Calculated properties

Formula  Space group  System  Theory  Energy of the cheapest swap of two unlike atoms [eV]
Ba2Al7Si  P4mm, No. 99  elements: metals  DFT-r2SCAN  0.05
Mn2Co4GaGe  R-3m, No. 166  -  DFT-r2SCAN  0.02